DFT results

Q: What does G₀W₀@r²SCAN give for Rh2As [Fm-3m, #225] (start: r²SCAN)?
A: The G0W0 electron lifetime at 2 eV is 11.3 fs, the electron λ_inel (2 eV, G₀W₀) is 7.1 nm, the inelastic lifetime τ of 2 eV holes in the G0W0 approximation is 5.4 fs, the hole IMFP at 2 eV (G0W0) is 1.6 nm and the electron λ_inel (5 eV, G₀W₀) is 2.2 nm.

Q: What does G₀W₀@r²SCAN give for Nb5Ga3 [I4/mcm, #140] (start: r²SCAN)?
A: The G0W0 electron lifetime at 2 eV is 6.7 fs, the electron λ_inel (2 eV, G₀W₀) is 1.7 nm, the inelastic lifetime τ of 2 eV holes in the G0W0 approximation is 5.3 fs, the hole IMFP at 2 eV (G0W0) is 1.0 nm and the electron λ_inel (5 eV, G₀W₀) is 0.5 nm.